Simulation summary

[r2SCAN shifted to the HSE06 gap] BiGaNi2Zr2 (I-42d, no. 122): refractive index at 589 nm (across c) = 4.52, refractive index at 589 nm (along c) = 4.84